Calculated properties

crystal	case	functional	remark	result
isolated slab with 6 metal-atom layers built from bulk P21/c HfO2 in the (001) orientation	under +3% biaxial strain, clean surfaces	HSE06 on r²SCAN+rVV10 geometries	not checked against measurements; the k-mesh can miss a band edge	mean IE of the two faces 7.89 eV; E_vac − E_CBM averaged over both faces 2.44 eV; calculated E_gap (counting any surface states) 5.5 eV
isolated slab with 8 metal-atom layers built from bulk P21/c Hf0.5Zr0.5O2 in the (110) orientation	alternating Hf and Zr planes, 2×1 supercell, clean surfaces	r²SCAN+rVV10	not checked against measurements; the k-mesh can miss a band edge	depth of the valence band maximum below the higher of the two surface vacuum levels 5.97 eV; ionisation energy on the lower-vacuum-level side 5.93 eV; depth of the conduction band minimum below the higher of the two surface vacuum levels 1.84 eV; electron affinity (E_vac − EC), lower-E_vac surface 1.80 eV; calculated E_gap (counting any surface states) 4.1 eV
freestanding (001)-oriented antipolar Pbca ZrO2 thin film with a thickness of 2 cation layers	Miller indices referred to a 10.1 × 5.3 × 5.1 Å cell, clean surface	r²SCAN+rVV10	not checked against measurements; the film left that phase as it relaxed, and what it became depends on the search; the k-mesh can miss a band edge	mean IE of the two faces 7.51 eV; E_vac − E_CBM averaged over both faces 3.12 eV; calculated E_gap (counting any surface states) 4.4 eV
isolated slab of 6 cation layers cleaved from bulk rutile TiO2 (P42/mnm) along the (100) plane	2×2 lateral supercell (A = 54 Å²), top and bottom surfaces each carrying 8 H2O	r²SCAN+rVV10	the same calculation in HSE06 missed its lab check; some molecules are loosely bound and turn easily; sensitive to the arrangement of H; the k-mesh can miss a band edge	mean bulk-based ionization potential (IP) of the top and bottom surfaces 6.21 eV